Crystal	Symmetry	Theory	Result
BiCuO3	R3c	r²SCAN+U	ρ 9.05 g cm⁻³; energy above the convex hull of competing phases 116 meV per atom
NaO12Sr3Ti4	Im-3m	r²SCAN	ρ 4.70 g cm⁻³; energy above the convex hull of competing phases 46 meV per atom; E_coh per atom 6.17 eV/atom; total density of states (TDOS) at EF 0.27 per eV per atom